First-principles data

Calculations on the recoil ejection of Zr from the surface of m-ZrO₂(-111) surface, modified from bare by replacing O with 2 F (3.0 nm⁻²) (Zr pushed directly away from the surface along its normal, 4 Zr-O and 3 Zr-F bonds holding it, 1.76 Å beneath the uppermost atom, 1.33 nm² cell at 0 K) with r²SCAN yield a mean length of its Zr-O bonds to the surface (before the kick) of 2.10 Å, a mean length of its Zr-F bonds to the surface (before the kick) of 2.24 Å, a Bader charge of the kicked Zr (before the kick) of 2.72 e, a mean Bader charge of the F bonded to it (before the kick) of -0.77 e and a mean Bader charge of the O bonded to it (before the kick) of -1.31 e.